Q: What does DD-RSH-CAM give for an In-on-Ge substitution (In_Ge) in orthorhombic germanium selenide (remark: a charge may not be stable; this method missed its lab check)?
A: The highest stable charge is 1 e and the lowest stable charge is -1 e.

Task: estimate the DD-RSH-CAM result for a Mo-on-Pb substitution (Mo_Pb) in PZT 50/50 in R3m (3a site, CN = 9 (O), d_avg = 2.77 Å) (remark: a lower state may be missing; a further charge may be stable).
Answer: highest stable charge 4 e

Q: What does HSE06 give for a Hf-on-Zn substitution (Hf_Zn) in inverse spinel zinc orthostannate in P4122 (4a site, CN = 6 (O), d_avg = 2.13 Å) (remark: a further charge may be stable)?
A: The highest stable charge is 2 e and the lowest stable charge is 0.00 e.

Task: estimate the HSE06 result for a Mo-on-Mg substitution (Mo_Mg) in magnesium aluminate spinel.
Answer: highest stable charge 4 e

Q: What does r2SCAN+rVV10 with HSE06 band edges give for a W interstitial defect (W_i) in In3AlAs4 in P-43m (ordered phase of the alloy) (remark: a lower state may be missing; a charge may not be stable)?
A: The highest stable charge is 4 e.

Q: What does HSE06 give for a Ga-on-Si substitution (Ga_Si) in 4H-silicon carbide in P63mc (at the 2b Wyckoff position with 4 C nearest neighbours, average distance 1.89 Å) (remark: a further charge may be stable; not checked against measurements)?
A: The highest stable charge is 0.00 e and the lowest stable charge is -1 e.

Q: What does DD-RSH-CAM give for a W interstitial defect (W_i) in gallium antimonide (remark: a lower state may be missing; a charge may not be stable; a further charge may be stable; this method missed its lab check)?
A: The highest stable charge is 2 e.

Task: estimate the r2SCAN with HSE06 band edges result for an Al-on-Si substitution (Al_Si) in zircon-type hafnium silicate (remark: a further charge may be stable; this method missed its lab check).
Answer: highest stable charge 0.00 e and lowest stable charge -1 e

Q: What does HSE06 give for interstitial H in rutile SnO2 in P42/mnm?
A: The highest stable charge is 1 e and the lowest stable charge is 0.00 e.

Task: estimate the HSE06 result for P on O's site in bixbyite In2O3 in Ia-3 (remark: a further charge may be stable; not checked against measurements).
Answer: highest stable charge 5 e and lowest stable charge 0.00 e

Q: What does r2SCAN with HSE06 band edges give for an Y-on-Ce substitution (Y_Ce) in ceria (CeO2) (remark: this method missed its lab check)?
A: The highest stable charge is 2 e and the lowest stable charge is -1 e.

Task: estimate the DD-RSH-CAM result for a H-on-Se substitution (H_Se) in wurtzite cadmium selenide (remark: this method missed its lab check).
Answer: highest stable charge 1 e and lowest stable charge 0.00 e

Task: estimate the HSE06 result for a Ti-on-Zr substitution (Ti_Zr) in HZO in P21 (ordered phase of the alloy) (remark: the carriers may be the host's own; a charge may not be stable; this method missed its lab check).
Answer: highest stable charge 2 e

Task: estimate the DD-RSH-CAM result for a P interstitial defect (P_i) in rutile germanium dioxide (remark: a lower state may be missing; a further charge may be stable; this method missed its lab check).
Answer: highest stable charge 5 e

Q: What does HSE06 give for a Fe-on-In substitution (Fe_In) in indium phosphide (remark: this method missed its lab check)?
A: The highest stable charge is 0.00 e and the lowest stable charge is -1 e.

Task: estimate the HSE06 result for a Ti-on-Y substitution (Ti_Y) in rhombohedral yttrium oxyfluoride in R-3m (remark: this method missed its lab check).
Answer: highest stable charge 1 e and lowest stable charge -1 e

Task: estimate the HSE06 result for a La-on-Zn substitution (La_Zn) in indium gallium zinc oxide in R3m (remark: a further charge may be stable; this method missed its lab check).
Answer: highest stable charge 1 e and lowest stable charge 0.00 e

Q: What does HSE06 give for a C interstitial defect (C_i) in InAl7N8 in Cm (ordered phase of the alloy) (remark: a lower state may be missing; this method missed its lab check)?
A: The highest stable charge is 4 e and the lowest stable charge is -2 e.

Task: estimate the r2SCAN with HSE06 band edges result for an Ar interstitial defect (Ar_i) in magnesium oxide (remark: the carriers may be the host's own; a lower state may be missing; the guest may have taken a host atom's site).
Answer: highest stable charge 2 e

Q: What does HSE06 give for In on Nb's site in B-Nb2O5 in C2/c (remark: a further charge may be stable)?
A: The highest stable charge is 0.00 e and the lowest stable charge is -2 e.

Task: estimate the DD-RSH-CAM result for a Na-on-B substitution (Na_B) in cubic boron phosphide (remark: a charge may not be stable).
Answer: highest stable charge 2 e and lowest stable charge -2 e

Task: estimate the r2SCAN with HSE06 band edges result for Hf on Zr's site in ZrO2 in Pca21 (remark: the carriers may be the host's own; a charge may not be stable; a further charge may be stable).
Answer: highest stable charge 2 e

Q: What does r2SCAN with HSE06 band edges give for a Si-on-N substitution (Si_N) in ScAl7N8 in Cm (ordered compound, not a random alloy, Wyckoff site 2a, 4 × Al at d_avg = 1.94 Å) (remark: this method missed its lab check)?
A: The highest stable charge is 5 e and the lowest stable charge is -1 e.

Q: What does r2SCAN with HSE06 band edges give for a Be-on-Si substitution (Be_Si) in quartz (silica) in P3221 (remark: a further charge may be stable)?
A: The highest stable charge is 0.00 e and the lowest stable charge is -2 e.

Q: What does r2SCAN with HSE06 band edges give for interstitial Cr in α-Al2O3 in R-3c (remark: a lower state may be missing; the guest may have taken a host atom's site; a further charge may be stable; the carriers may be the host's own; a charge may not be stable)?
A: The highest stable charge is 4 e.

Task: estimate the r2SCAN with HSE06 band edges result for interstitial Ru in zinc-blende GaAs in F-43m (remark: a lower state may be missing; a further charge may be stable; a charge may not be stable).
Answer: highest stable charge 2 e

Task: estimate the HSE06 result for a B-on-Si substitution (B_Si) in β-silicon nitride in P63/m (remark: not checked against measurements).
Answer: highest stable charge 0.00 e and lowest stable charge -1 e

Task: estimate the DD-RSH-CAM result for P on Te's site in 2H-MoTe2 in P63/mmc (remark: a further charge may be stable; this method missed its lab check).
Answer: highest stable charge 0.00 e and lowest stable charge -1 e

Q: What does r2SCAN+rVV10 with HSE06 band edges give for a La-on-Zn substitution (La_Zn) in zinc telluride (remark: a further charge may be stable; this method missed its lab check)?
A: The highest stable charge is 1 e and the lowest stable charge is 0.00 e.

Task: estimate the DD-RSH-CAM result for a Ru interstitial defect (Ru_i) in 3R-molybdenum disulfide in R3m (remark: a lower state may be missing; this method missed its lab check).
Answer: highest stable charge 2 e

Q: What does DD-RSH-CAM give for a Zn-on-Ga substitution (Zn_Ga) in GaAl7N8 in Cm (ordered phase of the alloy) (remark: a lower state may be missing; a further charge may be stable; this method missed its lab check)?
A: The highest stable charge is 1 e and the lowest stable charge is -1 e.

Q: What does r2SCAN+rVV10 with HSE06 band edges give for a Ge-on-Se substitution (Ge_Se) in arsenic triselenide in C2/m (4i Wyckoff site, 3 As neighbours, mean distance 2.64 Å) (remark: a further charge may be stable; a lower state may be missing; this method missed its lab check)?
A: The highest stable charge is 0.00 e and the lowest stable charge is -2 e.